Simulation summary

Q: What does r2SCAN give for Li3 O19 Ta7 in P6_3/m?
A: The average net Bader charge per Li atom is 0.91 e, the average net Bader charge per Ta atom is 3.08 e and the average net Bader charge per O atom is -1.28 e.

Q: What does r2SCAN+U give for Cr2 Fe1 O8 Sr1 in C2/m?
A: The net magnetization is 0.33 μ_B/atom.

Task: estimate the r2SCAN result for Ni2B (dinickel boride) in P-1.
Answer: width of the energy range where the principal components of Re ε differ in sign 0.00 eV and ⟨ε2^inter⟩ (800–2500 nm) 35

Q: What does r2SCAN+rVV10 give for As2 O7 Si2 in P-1?
A: The hole DOS effective mass is 9.1 m₀, the effective DOS Nv (T = 300 K) is 6.9e+20 cm⁻³ and the splitting of the top two valence bands is 0.01 eV.

Q: What does r2SCAN+U shifted to the HSE06 gap give for Cr1 Li2 O2 in Immm?
A: The refractive index extrapolated to infinite wavelength is 1.96, the ε_inf is 3.82, the RI at 589 nm is 2.04, the double refraction at long wavelengths is 0.184, the birefringence at a wavelength of 589 nm is 0.268 and the Abbe number is 15.

Q: What does r2SCAN give for Au2 Rh1 Y1 in I4/mmm?
A: The density of states at the Fermi level is 0.28 per eV per atom.

Task: estimate the HSE06 result for Am2AlH7 in C2/c.
Answer: theoretical Eg (direct) 0.85 eV

Q: What does r2SCAN+rVV10 shifted to the HSE06 gap give for Cl8 Pb2 Rb1 Y1 in P2/m?
A: The refractive index extrapolated to infinite wavelength is 1.84, the ε_inf is 3.38, the RI at 589 nm is 1.88, the double refraction at long wavelengths is 0.065, the birefringence at a wavelength of 589 nm is 0.071 and the Abbe number is 25.

Q: What does r2SCAN+rVV10 give for NaTcCl4 in P-1?
A: The electron effective mass is 9.40 m₀.

Task: estimate the r2SCAN+rVV10 result for Ba2 Cu2 Se5 Zr1 in C2/m.
Answer: electron effective mass along the b axis 0.26 m₀, conduction-band effective mass at 15° from [10−1] 0.49 m₀ and conduction-band effective mass at 9° from [101] 3.4 m₀

Q: What does r2SCAN give for Ag1 Al3 B4 O12 in R32?
A: The formation energy from the elements is -2.51 eV per atom.

Q: What does r2SCAN give for Au2 Ca1 Cu1 In3 Y2 in Amm2?
A: The reflectance trough wavelength is 490 nm and the R_min at the reflectivity dip is 47 %.